α-cristobalite SiO₂(101) at a single-silanol coverage of 4.9 groups/nm², etch step (*O)3SiF + SF4(g) → (*O)2SiF2 + *OSF3 (SF4 breaking the Si-O back bond), 1.63 nm² cell; r²SCAN+rVV10; vacuum-aligned HOMO level of the starting slab -8.21 eV; lowest unoccupied orbital energy of the initial slab on the absolute vacuum scale -1.53 eV; μ⊥(TS) − μ⊥(initial surface) per cell, positive toward the vacuum 0.08 e Å
Ge(100)-(2×1), with one H on each dimer atom, etch step (*Ge)GeF3 + HF(g) → *GeH + GeF4(g) (HF breaking the last Ge-Ge back bond; once the site has reacted with 2 HF), 1.28 nm² cell; r²SCAN+rVV10 (remark: its k-points omit Γ, so the gap may be too wide); vacuum-aligned HOMO level of the starting slab -5.47 eV; lowest unoccupied orbital energy of the initial slab on the absolute vacuum scale -3.99 eV
Si(100)-(2×1), with one Cl on each dimer atom, etch step (*Si)2(*SiCl)Si• + NF3(g) → (*Si)2(*SiCl)SiF + NF2(g) (the dangling bond taking F from NF3), 1.18 nm² cell; r²SCAN+rVV10 (remark: its k-points omit Γ, so the gap may be too wide); vacuum-aligned HOMO level of the starting slab -6.07 eV; lowest unoccupied orbital energy of the initial slab on the absolute vacuum scale -4.94 eV; E_HOMO of the reacted slab (E_vac = 0, any gas product removed) -6.27 eV
GaN(10-10), with one OH on each top Ga and one H on each top N, etch step *Ga + *OH + HF(g) → *Ga-F + H2O(g) (HF turning OH into H2O), 0.99 nm² cell; r²SCAN+rVV10; E_HOMO of the reacted slab (E_vac = 0, any gas product removed) -6.79 eV; E_LUMO − E_vac of the slab (after the step, any gaseous product desorbed) -3.91 eV; change in outward dipole moment per cell after the reaction step and removal of any gaseous product, relative to the surface before the step -0.14 e Å
β-Si3N4(0001) with 6.0 F and 6.0 NH per nm², etch step (*N)2(*NH)SiF + HCl(g) → (*N)2SiClF···*NH2 (HCl adding across the Si-N back bond (to *NH)), 1.50 nm² cell; r²SCAN+rVV10 (remark: one edge is a state of the slab's back); vacuum-aligned HOMO level of the starting slab -6.26 eV; lowest unoccupied orbital energy of the initial slab on the absolute vacuum scale -1.67 eV
otherwise clean Si(001)-2×1, with its top layer of Ge, reaction AsH* → As* + H* (decomposition of an adsorbed fragment; the group's H moves to a surface Ge atom that is two bonds from its site) bridging the two atoms of one dimer (Ge and Ge), 2.36 nm² cell; r²SCAN+rVV10 (remark: its k-points omit Γ, so the gap may be too wide); vacuum-referenced highest occupied level of the unreacted slab -5.09 eV; position of the initial slab's lowest empty electronic state relative to E_vac -4.44 eV
amorphous HfO₂ with 6.7×10¹⁴ OH/cm², full inhibitor layer of 1,2,4-triazole (bound by triazole + OH* → C2H2N3* + H2O), 1.19 nm² cell, 4.2 molecules per nm²; r²SCAN+rVV10 (remark: one patch of a glass that a learned potential made); highest occupied level of the slab relative to vacuum -6.97 eV; LUMO energy of the slab relative to the vacuum level -2.91 eV
initially bare wurtzite ZnO(10-10), after adsorbing 6.0 HF per nm², 1.34 nm² cell; HSE06//r²SCAN+rVV10 (remark: a rebuilt layer, which a real surface needn't reach); valence band maximum of the slab relative to vacuum -7.69 eV; CBM of the slab vs. vacuum -5.06 eV